Computed values

Calculations on NiO (space group R-3m) (uniaxial strain ∥ [1-100]: +1.5%, transverse dimensions constant) with DFT (r2SCAN) yield a magnetic moment of 0.0 μB per atom.

Calculations on Ba2MnB2O6 (space group C2/m) (spins alternating (001) planes) with DFT (r2SCAN) yield a magnetic moment of 0.0 μB per atom.

Calculations on MnN₂Se₂ (space group P-3m1) with hybrid DFT (HSE06) yield a magnetic moment of 0.6 μB per atom.

With DFT (r2SCAN), we obtain for Co₆IrPtSi₄ (space group Pm) (under biaxial strain of +1% in the (001) plane, other dimensions fixed) a magnetic moment of 0.4 μB per atom.

With DFT (r2SCAN), we obtain for CoRhAl6 (space group R3m) a magnetic moment of 0.2 μB per atom.

Calculations on Fe₉PdPt₂ (space group P4/mmm) (-1.5% axial strain in the [001] direction) with DFT (r2SCAN) yield a magnetic moment of 2.3 μB per atom.

With DFT (r2SCAN), we obtain for MnNaO₅P (space group P-1) (strained +4.5% in shear between [001] and [010]) a magnetic moment of 0.0 μB per atom.

With DFT-LDA, we obtain for CrF₆V (space group R-3) a magnetic moment of 0.6 μB per atom.

Calculations on C₁₄H₂₄N₂NiO₁₅P₄ (space group C2/c) (under 1.5 GPa pressure) with DFT (r2SCAN) yield a magnetic moment of 0.0 μB per atom.

With DFT-LDA, we obtain for F₆KRh (space group R-3) ((10-10) biaxial strain, ε = +2%) a magnetic moment of 0.2 μB per atom.

Calculations on TiPt3Se6Te2 (space group P3m1) (on the lattice of HfPt3Se6Te2) with rev-vdW-DF2 yield a magnetic moment of 0.0 μB per atom.

With N12, we obtain for AgBr₃ClFe (space group P1) a magnetic moment of 0.0 μB per atom.

With DFT (PBEsol), we obtain for Co₆N (space group P-31m) a magnetic moment of 1.1 μB per atom.

Calculations on GaGeMn₆ (space group P4/mmm) with DFT (r2SCAN) yield a magnetic moment of 0.4 μB per atom.

Calculations on FePd2Ni (space group P2/m) with hybrid DFT (HSE06) yield a magnetic moment of 1.2 μB per atom.

Calculations on Sr2TiRuO6 (space group Fm-3m) with LAK yield a magnetic moment of 0.2 μB per atom.